{"compound": "cubic SnRb₂I₆", "method": "HSE06+SOC", "300 K intrinsic carrier concentration [per cm³]": 2.2e+14, "600 K intrinsic carrier concentration [per cm³]": 1.6e+17, "900 K intrinsic carrier concentration [per cm³]": 2e+18}
{"compound": "orthorhombic BiAg₅Se₄", "space_group": "Immm, #71", "method": "r2SCAN+SOC", "remark": "The undoped crystal's own electrons and holes change the coefficient by 10 μV/K or more up to 10¹⁹ per cm³ at 300 K, up to 10²⁰ at 600 K and up to 10²⁰ at 900 K, and the second set's often at heavier doping and lower temperature too. Those values, of which some even have their sign reversed, hang on the gap, and on giving electrons and holes the same relaxation time. r2SCAN usually makes a gap too narrow. HSE06 gives these bands a gap of 0.43 eV", "300 K intrinsic carrier concentration [per cm³]": 6e+18, "600 K intrinsic carrier concentration [per cm³]": 3.3e+19, "900 K intrinsic carrier concentration [per cm³]": 8.2e+19}